Simulation summary

With DFT-r2SCAN, we obtain for Mg7Ga4 intermetallic (P-6m2) a Ga 4s contribution to N(E_F) in states per eV per Ga atom of 0.055 and a Ga 4p contribution to N(E_F) in states per eV per Ga atom of 0.54.

Calculations on the strontium hafnium arsenide SrHf3As4 (P6_3/mmc) with DFT-r2SCAN yield a Sr 4d contribution to N(E_F) in states per eV per Sr atom of 0.16, a Hf 5d contribution to N(E_F) in states per eV per Hf atom of 0.52, an As 4s contribution to N(E_F) in states per eV per As atom of 0.006 and an As 4p contribution to N(E_F) in states per eV per As atom of 0.10.